Calculated properties

Within HSE06 on r²SCAN+rVV10 geometries, an unsupported 6-cation-layer (010) slab cleaved from ferroelectric o-HfO2 (Pca21) (polar axis along c, 1 O per surface replaced by 2 Cl each, per 26 Å² cell) (remark: not checked against measurements; the k-mesh can miss a band edge) is found to have an E_vac − E_CBM(bulk) averaged over both faces of 3.51 eV.